First-principles data

We ran derived from a search for surface states (r²SCAN) on GaPO4 (Pbca) and found that its share of the crystal's semilocal gap that the face keeps is 95 %. We ran HSE06 on tetragonal LiBSe2 (I-42d) and found that its calculated band gap is 2.76 eV.